formula	space group	functional	formation energy [eV per atom]	measured
triclinic Zn4In3Ga3As6Te4	P1, #1	r²SCAN+rVV10	-0.43	-
cubic NiAl32Sb32	P-43m, #215	DFT-r2SCAN	-0.24	-
Ni16CoSi7O32	Cm	r²SCAN+U	-1.92	-
orthorhombic CsAgZrSe2S	Cmcm, #63	DFT-r2SCAN	-1.29	-
hexagonal AgBr	P6_3/mmc, #194	rev-vdW-DF2	-0.27	AgBr (Fm-3m): formation enthalpy = -100 kJ/mol (298 K)
tetragonal SrY2Te4	I-42d, #122	r²SCAN+rVV10	-1.72	-
monoclinic K2Sn2O3	C2/m, #12	r²SCAN+rVV10	-1.63	-
triclinic Bi6Cu5O12	P-1, #2	DFT-PBEsol	-0.94	-
AgMg6ScS8	Fm-3m	DFT-HSE06	-1.52	-
orthorhombic BaLaCuS3	Pnma, #62	DFT-r2SCAN	-2.00	-
monoclinic Ti4Sn2O9	C2, #5	DFT-r2SCAN	-2.74	-
hexagonal Cs2Ga7Te	P6_3mc, #186	r²SCAN+rVV10	-0.39	-
monoclinic OsAsP	P2_1/c, #14	DFT-r2SCAN	-0.44	-
triclinic IrTa3Sb12O32	P1, #1	DFT-r2SCAN	-1.77	-
Y3Zr7Pt7Au3Pb7Sn3	R3m	r²SCAN+rVV10	-0.87	-
trigonal MgBe2Te2Se	P3m1, #156	r²SCAN+rVV10	-0.77	-
cubic K3BiS3	P2_13, #198	r²SCAN+rVV10	-1.15	-
Zn4PS2Br	I-4	DFT-HSE06	-0.76	-
In4Nb3O6	P21/m	r²SCAN+rVV10	-1.82	-
TaPd2	Immm	DFT-r2SCAN	-0.46	-
triclinic Ta35WN18	P1, #1	DFT-r2SCAN	-0.99	-
Cu2HgSnSe2S2	C2	r²SCAN+rVV10	-0.35	-
monoclinic MgGa2Te2Se2	C2, #5	r²SCAN+rVV10	-0.74	-
ThPt3	P63/mmc	DFT-PBEsol	-1.06	-